First-principles data

We ran SevenNet-l3i5 (machine-learned potential) on ZrVP [I4/mmm] (remark: without LO-TO splitting) and found that its highest optical phonon frequency at Γ is 403 1/cm. When Sb₂Se₅ [Fdd2, No. 43] is calculated with GGA-PBEsol (remark: without LO-TO splitting), the highest optical phonon frequency at Γ is 261 1/cm. We ran GGA-PBEsol on PbZn3Se2Te2 [R3m] (remark: without LO-TO splitting) and found that its highest optical phonon frequency at Γ is 202 1/cm. When MgYZn₂Ga [I4̄m2, No. 119] is calculated with r²SCAN (remark: without LO-TO splitting), the highest optical phonon frequency at Γ is 275 1/cm. We ran r²SCAN on Rb₂PbCd₂Se₄ [C2/m, No. 12] (+1% uniaxial deformation along [010]) (remark: without LO-TO splitting) and found that its highest optical phonon frequency at Γ is 199 1/cm. When InGa₄Sb₅ [R3m, No. 160] (biaxially strained by +2.4% in the (0001) plane) is calculated with CHGNet 0.3.0 (machine-learned potential) (remark: without LO-TO splitting), the highest optical phonon frequency at Γ is 131 1/cm. When Al6N3PAs2 [P31m] is calculated with GGA-PBEsol (remark: without LO-TO splitting), the highest optical phonon frequency at Γ is 644 1/cm. We ran r²SCAN on InGaAl4N3P3 [Cm] (+3% uniaxial strain along [100], other dimensions held) (remark: without LO-TO splitting) and found that its highest optical phonon frequency at Γ is 679 1/cm.